First-principles data

the reaction NH3* + F* → NH2* + HF* on Mo(110) precovered with 7.1 F per nm², 1.12 nm² cell / r2SCAN+rVV10//rev-vdW-DF2 (remark: not checked against measurements; the layer rearranges into a higher form than its reference, and a lower one may exist; an adsorbed state may be short-lived) / energy change of the surface reaction, each species adsorbed on its own 0.79 eV
bilayer of MoSSe (Se-Mo-S from the bottom) on MoSSe (S-Mo-Se from the bottom) in AbA BaB stacking, anion positions in capital letters, lowest atomic plane first / r2SCAN+rVV10 (remark: not checked against measurements) / vertical distance between the nearest atomic planes of adjacent layers 3.287 Å / interlayer C-mode frequency (rigid-layer approximation) 19.0 1/cm / interlayer breathing frequency ωLB in the rigid-layer model 32.4 1/cm
aluminium antimonide (AlSb) in F-43m, 90° Lomer dislocation, Burgers vector 1/2⟨110⟩, line along ⟨110⟩, glide plane (001), core structure: 5/7 ring, dipole array with cores 22 Å apart / r²SCAN (remark: not checked against measurements; the crystal between the cell's cores is strongly sheared) / mean line energy of the Al and Sb cores, including core and elastic contributions 0.896 eV/Å / pre-logarithmic factor of the dislocation elastic energy 0.443 eV/Å / excess volume per unit length, mean of the Al and Sb cores 2.7 Å³/Å
bare (110) face of RuAl, surface Ru atom (bonded to H, 6 Al and 4 Ru, and to C and Ga of the adsorbate; 0.2 Å above the adsorbate-free surface's top heavy atom) beside intact adsorbed GaEt3, adsorbate coverage of 1.00 per nm² / RPBE ΔSCF on r2SCAN+rVV10 geometries (remark: its lab check passed, but had no case like this; partly dissociated, with a bond stretched by over 18%; its calibration, in a metal, may not carry over; at best metastable, as a reacted form is lower) / Fermi-referenced Ru 3d5/2 XPS binding energy calibrated to a single measured peak 278.82 eV
amorphous indium gallium zinc oxide (In:Ga:Zn = 1:4:1 in atomic ratio) with interstitial oxygen, site that at defect charge 0 hosts a peroxo group, with two O–Ga bonds of 1.95 and 2.09 Å from one O and two of 1.92 and 1.96 Å from the other / DD-PBE0 (remark: a learned potential made the glass; not checked against measurements, and a related check on crystals missed; one site in one model) / (0/2-) transition level below the conduction band 2.00 eV / (0/2-) transition level above the valence band 1.91 eV
amorphous SiO2 with 4.1 OH/nm², tricarbonyl(cycloheptatriene)molybdenum adsorbed on a full inhibitor layer of (dimethylamino)trimethylsilane (bound by SiMe3(NMe2) + H* → SiC3H9* + C2H7N; 2.8 per nm²), less one molecule per cell,, supercell area 1.45 nm², p_gas = 10 Pa / transition-state theory on rev-vdW-DF2//r2SCAN+rVV10 (remark: not checked against measurements; one patch of a glass that a learned potential made; the slab has a lower form; with estimated vibrations) / log10 of the equilibrium fractional coverage by the intact molecule at 250 °C, ignoring reactions -8.2
wurtzite AlN in P63mc, Ag on Al's site, charge -2 / r²SCAN / smallest eigenvalue of the on-site force-constant matrix of Ag 6.8 eV/Å² / intermediate principal on-site spring constant k_mid of silver 6.8 eV/Å² / on-site IFC of Ag (stiffest axis) 8.8 eV/Å²
the gas-phase dissociation iPrNH2 → CH3CHNH2 + CH3, parent molecule: isopropylamine / B2GP-PLYP-D3(BJ)//ωB97X-D3(BJ) (remark: not checked against measurements) / 0 K bond dissociation energy 3.37 eV
Bi5Cu4S10 in C2/m, r2SCAN structure, axes b < c < a / r2SCAN with spin–orbit coupling + Boltzmann transport with a constant relaxation time (remark: the same calculation in r2SCAN missed its lab check on Hall coefficients for a constant mean free path; a component's sign depends on the scattering that is assumed; so anisotropic that a polycrystal's value can lie far from the mean) / orientationally averaged weak-field ordinary Hall coefficient at 295 K 4.88 ×10⁻¹⁰ m³/C
cyclo-CH(CH3)CH2CH2CH2CH2 adsorbed on Ir(211) / rev-vdW-DF2 (remark: this method missed its lab check) / adsorption energy (negative values indicate binding) -0.87 eV / ΔEf [CH4(g)/H2(g) reference] 3.13 eV
gaseous Rh(CO)2(NO)⁺, doublet, cation of: dicarbonyl(nitrosyl)rhodium / ωB97X-D3(BJ) / vibrational zero-point energy 0.628 eV / lowest harmonic vibrational wavenumber 55 1/cm / highest vibrational frequency in the harmonic approximation 2303 1/cm
monoclinic P21/c ZrO2 co-doped with Ba (6.25%) and Mo (6.25%) on the cation sublattice, stress-free, Zr28Ba2Mo2O64 SQS supercell, one configuration / LDA (remark: not checked against measurements) / tr(ε∞)/3 5.57